At the r2SCAN level, tetragonal Al<sub>15</sub>Ga<sub>4</sub>AuLa<sub>5</sub> [I4mm] shows an interband contribution to ε<sub>2</sub> at 0.5 eV of 92, an interband contribution to ε<sub>2</sub> at 0.75 eV of 50, an interband contribution to ε<sub>2</sub> at 1 eV of 43, an interband contribution to ε<sub>2</sub> at 1.25 eV of 37, an interband contribution to ε<sub>2</sub> at 1.5 eV of 30 and an interband contribution to ε<sub>2</sub> at 2 eV of 25.

At the r2SCAN level, tetragonal BiSn<sub>4</sub>Mg<sub>5</sub> [P4/mmm] shows an interband contribution to ε<sub>2</sub> at 3 eV of 17 and an interband contribution to ε<sub>2</sub> at 5 eV of 3.0.

At the r2SCAN+U level, Ra₂YCr₃O₈ [P4/mmm, no. 123] shows an interband contribution to ε<sub>2</sub> at 3 eV of 1.6 and an interband contribution to ε<sub>2</sub> at 5 eV of 3.7.

At the r2SCAN level, Ca2Pd4P3 [I-4m2] shows an interband contribution to ε<sub>2</sub> at 0.5 eV of 30, an interband contribution to ε<sub>2</sub> at 0.75 eV of 22, an interband contribution to ε<sub>2</sub> at 1 eV of 30, an interband contribution to ε<sub>2</sub> at 1.25 eV of 19, an interband contribution to ε<sub>2</sub> at 1.5 eV of 17 and an interband contribution to ε<sub>2</sub> at 2 eV of 14.